DFT results

formula, method, remark, result
glassy La0.88Ti0.12O1.56, r2SCAN+rVV10, a learned potential made the glass, density 6.058 g/cm³; Young's modulus 81.5 GPa; mean coordination of the cations 6.35; mean bond length 2.419 Å; formation energy -3.65 eV/atom
glassy Ge0.22Si0.18Se0.6, HSE, a learned potential made the glass, calculated gap without tail states 2.39 eV
amorphous Sc44La31Zr19Al6 oxide, r²SCAN, a learned potential made the glass, static dielectric constant 21.6
amorphous Al58Mg42 oxide, r2SCAN+rVV10, a learned potential made the glass, density 3.076 g/cm³; Young's modulus 140 GPa; mean coordination of the cations 4.64; mean bond length 1.903 Å; formation energy -3.11 eV/atom
glassy Ta0.53Ti0.22Nb0.06Te0.19O2.29, r²SCAN, a learned potential made the glass, static dielectric constant 20.4
amorphous Ge38As31Se31, r2SCAN with HSE06's shift, a learned potential made the glass, refractive index at 1550 nm 4.022
glassy Si0.4Al0.31Hf0.29O1.85, r²SCAN, a learned potential made the glass, static dielectric constant 8.44
glassy Ba0.4Zr0.34Si0.26O1.6, r2SCAN+rVV10, a learned potential made the glass, density 4.759 g/cm³; Young's modulus 72.0 GPa; mean coordination of the cations 6.09; mean bond length 2.361 Å; formation energy -3.38 eV/atom
glassy In0.18Sb0.42Te0.4, r2SCAN with HSE06's shift, a learned potential made the glass, refractive index at 1550 nm 5.444
glassy Ge0.32Te0.1Se0.58, r²SCAN, a learned potential made the glass, static dielectric constant 9.95
amorphous Ge33Se36Te31, r2SCAN+rVV10, a learned potential made the glass, density 4.792 g/cm³; Young's modulus 18.5 GPa; mean coordination 2.66; mean bond length 2.509 Å; formation energy -0.0788 eV/atom
a-Fe59Zr19Ni14Cr8, r²SCAN, a learned potential made the glass, density 7.491 g/cm³; mean coordination 12.5; mean bond length 2.710 Å; formation energy 0.0472 eV/atom
glassy Si0.11As0.18Te0.454Se0.256, a learned potential, -, density 4.665 g/cm³; number density 29.65 atoms/nm³; mean coordination 2.477
glassy In0.79Hf0.21O1.6, r2SCAN+rVV10, a learned potential made the glass, density 7.414 g/cm³; Young's modulus 113 GPa; mean coordination of the cations 5.78; mean bond length 2.146 Å; formation energy -2.23 eV/atom
amorphous Ga41Sn26Zn20Al13 oxide, r2SCAN with HSE06's shift, a learned potential made the glass, refractive index at 633 nm 1.948
glassy Al0.52Si0.48O1.74, r²SCAN, a learned potential made the glass, formation energy -2.995 eV/atom
amorphous Si76Al16Ca8 oxide, r²SCAN, a learned potential made the glass, static dielectric constant 5.11
glassy Si0.11As0.18Te0.582Se0.128, r2SCAN+D3, a learned potential made the glass, formation energy 0.0236 eV/atom
"glassy H-C-Si (38 at.% C and 16 at.% Si, balance H, density 1.887 g/cm³)", r2SCAN with HSE06's shift, a learned potential made the glass; this method failed a lab check: refractive index, refractive index at 633 nm 2.022
glassy As0.06Sb0.17Se0.647S0.123, r2SCAN+D3, a learned potential made the glass, calculated gap without tail states 1.21 eV
melt-quenched amorphous Fe0.58Ta0.16B0.26, r²SCAN, a learned potential made the glass, density 9.626 g/cm³; mean coordination 12.0; mean bond length 2.506 Å; formation energy -0.0377 eV/atom
melt-quenched amorphous (SiO2)0.571(B2O3)0.214(P2O5)0.214, r2SCAN+rVV10, a learned potential made the glass, density 2.270 g/cm³; Young's modulus 53.3 GPa; mean coordination of the cations 3.81; mean bond length 1.535 Å; formation energy -2.60 eV/atom
amorphous Zr49Ti26Si18Y7 oxide, r²SCAN, a learned potential made the glass, static dielectric constant 18.3
amorphous Hf59La22Ti19 oxide, r2SCAN with HSE06's shift, a learned potential made the glass, calculated Tauc gap 4.58 eV; refractive index at 633 nm 2.111
glassy Zr0.59Si0.32Al0.09O1.96, r2SCAN with HSE06's shift, a learned potential made the glass, calculated Tauc gap 5.32 eV; refractive index at 633 nm 1.933
"glassy silicon boron oxynitride (B/(Si+B) = 0.28, N/(N+O) = 0.24)", r²SCAN, a learned potential made the glass, static dielectric constant 4.15
amorphous Si55H45 at 2.145 g/cm³, r²SCAN, a learned potential made the glass, static dielectric constant 12.0
glassy In0.42Sn0.4W0.18O1.97, r2SCAN+rVV10, a learned potential made the glass, density 6.708 g/cm³; Young's modulus 102 GPa; mean coordination of the cations 5.67; mean bond length 2.067 Å; formation energy -1.88 eV/atom
amorphous Ge38As14Se48, r2SCAN with HSE06's shift, "a learned potential made the glass; this method failed a lab check: Tauc gap, between like materials", calculated Tauc gap 0.992 eV
glassy Ge0.08As0.39Sb0.16Te0.37, r2SCAN+rVV10, a learned potential made the glass, density 5.518 g/cm³; Young's modulus 25.4 GPa; mean coordination 2.78; mean bond length 2.664 Å; formation energy 0.0740 eV/atom
glassy Hf0.43Zr0.24Mg0.19Si0.14O1.81, r²SCAN, a learned potential made the glass, static dielectric constant 16.1
"glassy Si-H-C (30 at.% H and 24 at.% C, balance Si, density 1.954 g/cm³)", r2SCAN+rVV10, a learned potential made the glass, Young's modulus 79.2 GPa; mean bond length 2.044 Å; formation energy 0.126 eV/atom; pressure -2.5 GPa